Simulation summary

## InTlF6 (space group R-3, No. 148)
DD-r2SCANH with spin-orbit coupling results
excess of the least direct gap over the band gap by DD-r2SCANH: 0.00 eV

## AlSb (space group Pm-3n)
DD-r2SCANH with spin-orbit coupling results
excess of the least direct gap over the band gap by DD-r2SCANH: 0.13 eV

## RhSnSbO6 (space group Cmmm)
DD-r2SCANH with spin-orbit coupling results
excess of the least direct gap over the band gap by DD-r2SCANH: 0.00 eV

## PdCsH3 (space group Immm, No. 71)
DD-r2SCANH with spin-orbit coupling results
excess of the least direct gap over the band gap by DD-r2SCANH: 0.14 eV